DFT results

We ran r2SCAN+rVV10 on C2H10CeCl3O3 [#2] and found that its energy of formation is -1.1 eV per atom.

We ran r2SCAN+rVV10 on PaHTeBr [#160] and found that its energy of formation is -1.1 eV per atom.

When RhSr4I3 [#13] is calculated with r2SCAN+rVV10, the energy of formation is -1.2 eV per atom.

We ran r²SCAN on AgPdSe2 [R3m] and found that its energy of formation is -0.2 eV per atom.

We ran r2SCAN+U on Cu3Ba2O4F2 [#139] and found that its energy of formation is -2.1 eV per atom.

When Bi2AgPd8 [#12] is calculated with r²SCAN, the energy of formation is -0.2 eV per atom.

When Ti2InKO6 [#15] is calculated with r²SCAN, the energy of formation is -2.8 eV per atom.

We ran r²SCAN on Sc4SeS3 [Pm-3m] and found that its energy of formation is -2.0 eV per atom.

We ran r2SCAN+U on MnGeF4 [#15] and found that its energy of formation is -2.5 eV per atom.

We ran r²SCAN on Ti4ScBiBa4O15 [#65] and found that its energy of formation is -3.2 eV per atom.

When Ga2ZnAg6 [#12] is calculated with r²SCAN, the energy of formation is 0.0 eV per atom.

When PdTiS2 [R-3m] is calculated with r²SCAN, the energy of formation is -1.1 eV per atom.

When Ni10YSi2 [#129] is calculated with r²SCAN, the energy of formation is -0.4 eV per atom.

We ran r²SCAN on TcNaCsF6 [#163] and found that its energy of formation is -2.8 eV per atom.

We ran r²SCAN on FeCaB4 [#55] and found that its energy of formation is -0.4 eV per atom.

We ran r²SCAN on Cu3Pt4Rh [#139] and found that its energy of formation is -0.1 eV per atom.

We ran r2SCAN+rVV10 on C15H11F2NO [#2] and found that its energy of formation is -0.2 eV per atom.

We ran r²SCAN on TiIn2 [Cmmm] and found that its energy of formation is -0.2 eV per atom.

We ran r²SCAN on GaIrHf [#189] and found that its energy of formation is -0.9 eV per atom.

When SnRhRuZr [#216] is calculated with r²SCAN, the energy of formation is -0.7 eV per atom.

We ran r²SCAN on ThHgNa2S4 [#10] and found that its energy of formation is -1.4 eV per atom.

When Pt5Rh2Ni [#69] is calculated with r²SCAN, the energy of formation is -0.1 eV per atom.

When WNb6Ta [#123] is calculated with r²SCAN, the energy of formation is 0.0 eV per atom.

When Na2CoCl4 (sodium tetrachlorocobaltate(II)) [#62] is calculated with r2SCAN+U, the energy of formation is -1.6 eV per atom.

When ReEr2C2 [#62] is calculated with r²SCAN, the energy of formation is -0.6 eV per atom.

We ran r²SCAN on NpPdSrS3 [#11] and found that its energy of formation is -1.8 eV per atom.

We ran r2SCAN+U on MnLi3SbO6 [#5] and found that its energy of formation is -2.0 eV per atom.

When C6H18AsCl2NSi2 [P-1] is calculated with r2SCAN+rVV10, the energy of formation is -0.3 eV per atom.

We ran r²SCAN on In2Au2Ac [#139] and found that its energy of formation is -0.7 eV per atom.

We ran r2SCAN+rVV10 on Li2PdO6H6 [#147] and found that its energy of formation is -1.2 eV per atom.

We ran r²SCAN on Zn2SrNa2S4 [#12] and found that its energy of formation is -1.4 eV per atom.

When InHg2Ca3 [#123] is calculated with r²SCAN, the energy of formation is -0.6 eV per atom.